Computed values

| Compound | Space group | System | Functional | Remark | Result |
|---|---|---|---|---|---|
| La3Th3PaO13 | R-3 | - | r2SCAN meta-GGA | - | density 8.21 g/cm³; E_hull (compound itself excluded from the hull) 13 meV/atom; cohesive energy 7.64 eV per atom |
| lanthanum monosilicide | Cmcm | - | r2SCAN meta-GGA | the magnetic order is undecided | maximum local moment m_max 0.07 μB; magnetization 0.03 T; Fermi-level spin polarization magnitude 19 % |
| GaBa2O3 | P21 | - | r2SCAN meta-GGA | - | formation energy from the elements -2.5 eV per atom |
| Lu2O3 | C2/m | - | r2SCAN meta-GGA | - | net spin moment 0.0 μB per atom |
| Ge3Sb4 | P-43m | - | r²SCAN+D4 | - | bulk modulus K 42 GPa |
| Co2GeTe5 | P21/c | - | r²SCAN+rVV10 | - | net spin moment 0.0 μB per atom |
| MnHfB4 | Pbam | double counting: fixed, bands: r2scan, kelvin: 600 | r²SCAN+DMFT at 600 K with a fixed double counting, paramagnetic | - | DMFT-calculated electronic gap of the paramagnet 0.0 eV; correlation-induced mass enhancement calculated with DMFT 1.26 |
| VTi2CN2 | I4/mmm | non-spin-polarized | r2SCAN meta-GGA | - | bulk modulus K 296 GPa |